{"formula": "Sc4PdIn3", "sg": "P4/mmm, tetragonal", "case": "(110) surface plane, 11.6 Å film", "xc": "HSE06 hybrid DFT", "remark": "doubtful: it includes the strain energy of another functional's geometry", "surface energy per unit area [J/m^2]": 1.1}
{"formula": "VHfTaO6", "sg": "P42nm", "case": "(100) surface, 4.7 Å film", "xc": "DFT (PBEsol)", "surface energy per unit area [J/m^2]": 1.2}
{"formula": "Hf4TaN4", "sg": "I4/m, tetragonal", "case": "(100) surface plane, 14.0 Å film", "xc": "r2SCAN meta-GGA", "surface energy per unit area [J/m^2]": 2.3}
{"formula": "La3Pt3P2", "sg": "Cmcm, orthorhombic", "case": "(110) surface plane, 7.8 Å film", "xc": "r2SCAN+SOC", "remark": "doubtful: it includes the strain energy of another functional's geometry", "surface energy per unit area [J/m^2]": 1.3}
{"formula": "NiSnSb2", "sg": "P3m1, trigonal", "case": "(11-20) surface plane, 8.2 Å film", "xc": "mBEEF", "remark": "doubtful: it includes the strain energy of another functional's geometry", "surface energy per unit area [J/m^2]": 0.0}
{"formula": "MgLaAgIn", "sg": "F-43m, cubic", "case": "(110) surface plane, 7.7 Å film", "xc": "HSE03+SOC", "remark": "doubtful: it includes the strain energy of another functional's geometry", "surface energy per unit area [J/m^2]": 0.8}
{"formula": "Ti4InSnC2", "sg": "P-6m2, hexagonal", "case": "(11-20) surface plane, 4.7 Å film", "xc": "r2SCAN+SOC", "remark": "doubtful: it includes the strain energy of another functional's geometry", "surface energy per unit area [J/m^2]": 2.2}
{"formula": "InAl2As3", "sg": "Cmc21, orthorhombic", "case": "(100) surface plane, 12.3 Å film", "xc": "r2SCAN+SOC", "remark": "doubtful: it includes the strain energy of another functional's geometry", "surface energy per unit area [J/m^2]": 0.7}
{"formula": "ReGaSi", "sg": "P4/nmm, tetragonal", "case": "(110) surface plane, 11.2 Å film", "xc": "vdW-DF-C09", "remark": "doubtful: it includes the strain energy of another functional's geometry", "surface energy per unit area [J/m^2]": 2.5}
{"formula": "TaNi4Al5", "sg": "P4/mmm, tetragonal", "case": "(110) surface plane, 8.0 Å film", "xc": "HSE06 hybrid DFT", "remark": "doubtful: it includes the strain energy of another functional's geometry", "surface energy per unit area [J/m^2]": 1.9}
{"formula": "CrIr", "sg": "P4/mmm, tetragonal", "case": "(110) surface plane, 5.6 Å film", "xc": "PBEsol+SOC", "remark": "doubtful: the cells may be in different spin or electronic states, so their differences needn't come from the stated change", "surface energy per unit area [J/m^2]": 3.4}
{"formula": "BaNiAuP", "sg": "P4/nmm, tetragonal", "case": "(100) surface plane, 7.7 Å film", "xc": "r2SCAN meta-GGA", "surface energy per unit area [J/m^2]": 0.8}
{"formula": "Au6Cu5", "sg": "Immm, orthorhombic", "case": "(001) surface plane, 5.9 Å film", "xc": "MACE-MPA-0 (machine-learned potential)", "surface energy per unit area [J/m^2]": 0.9}
{"formula": "Zr3Pd2In", "sg": "P4/mmm, tetragonal", "case": "(110) surface plane, 4.4 Å film", "xc": "DFT (PBEsol)", "surface energy per unit area [J/m^2]": 1.6}
{"formula": "HfTiNi2", "sg": "P21/m, monoclinic", "case": "(010) surface plane, 7.9 Å film", "xc": "DFT-LDA", "remark": "doubtful: it includes the strain energy of another functional's geometry", "surface energy per unit area [J/m^2]": 2.4}
{"formula": "SrMgTiPt2", "sg": "I-4m2", "case": "(100) surface, 8.5 Å film", "xc": "r2SCAN meta-GGA", "surface energy per unit area [J/m^2]": 1.2}
{"formula": "AgCu3Ni2Sn2", "sg": "R-3m, rhombohedral", "case": "(11-20) surface plane, 4.3 Å film", "xc": "DFT-LDA", "remark": "doubtful: it includes the strain energy of another functional's geometry", "surface energy per unit area [J/m^2]": 1.3}
{"formula": "Ta5Cr", "sg": "C2/m, monoclinic", "case": "(110) surface plane, 9.1 Å film", "xc": "DFT (PBEsol)", "surface energy per unit area [J/m^2]": 2.9}
{"formula": "La3P2S", "sg": "P-3m1", "case": "(11-20) surface, 10.5 Å film", "xc": "HSE06 hybrid DFT", "remark": "doubtful: it includes the strain energy of another functional's geometry", "surface energy per unit area [J/m^2]": 1.2}
{"formula": "Pt2Cu", "sg": "Cmcm", "case": "(010) surface, 11.5 Å film", "xc": "r2SCAN meta-GGA", "surface energy per unit area [J/m^2]": 2.3}
{"formula": "Zr2TiGa2", "sg": "P4/mbm", "case": "(101) surface, 11.6 Å film", "xc": "HISS", "remark": "doubtful: it includes the strain energy of another functional's geometry", "surface energy per unit area [J/m^2]": 2.2}
{"formula": "K3OBr", "sg": "P4/mbm, tetragonal", "case": "(100) surface plane, 7.3 Å film", "xc": "DFT (PBEsol)", "surface energy per unit area [J/m^2]": 0.2}
{"formula": "Ag8Al3", "sg": "C2/m", "case": "(100) surface, 8.8 Å film", "xc": "MS1", "surface energy per unit area [J/m^2]": 1.2}
{"formula": "RhSb", "sg": "Pnma", "case": "(001) surface, 9.5 Å film", "xc": "HSEsol", "remark": "doubtful: it includes the strain energy of another functional's geometry", "surface energy per unit area [J/m^2]": 1.3}